{"compound": "Ba3Bi2Te2S4", "space_group": "R-3m", "method": "r2SCAN+rVV10", "Ba 5p electron count per atom (filled states)": 6.0, "occupied Ba 5p band center relative to the valence band maximum [eV]": -12.63, "Bi 6s electron count per atom (filled states)": 2.0, "occupied Bi 6s band center relative to the valence band maximum [eV]": -10.46, "Bi 6p electron count per atom (filled states)": 2.5, "Te 5s electron count per atom (filled states)": 1.9}
{"compound": "La2Pd3AuP4", "space_group": "P-4m2", "method": "DFT-r2SCAN", "lightness (L*)": 73, "a* (CIELAB colour)": -2, "b* value": -1, "C*_ab": 2}
{"compound": "KTlNiF6", "space_group": "P-31c", "method": "r2SCAN+U shifted to the HSE06 gap", "threshold energy for direct absorption of 1 per micrometer [eV]": 4.40, "calculated excess of the optical onset over the energy gap [eV]": 0.42, "threshold energy for direct absorption of 10 per micrometer [eV]": 6.07, "linear absorption coefficient (direct transitions, 589 nm) [per μm]": 0.00, "ideal solar cell efficiency for a 0.5 μm thick absorber with direct absorption only [%]": 0.0}
{"compound": "ScRu2SiC", "space_group": "Cmcm, no. 63", "method": "DFT-r2SCAN", "electric field gradient (EFG) V_zz at scandium nuclei [×10²¹ V/m²]": 0.70, "asymmetry parameter of the electric field gradient at Sc": 0.09, "Sc quadrupolar coupling magnitude [MHz]": 3.71, "position of the highest-frequency peak in the scandium NQR spectrum [MHz]": 0.795, "electric field gradient (EFG) V_zz at ruthenium nuclei [×10²¹ V/m²]": -8.94, "asymmetry parameter of the electric field gradient at Ru": 0.42}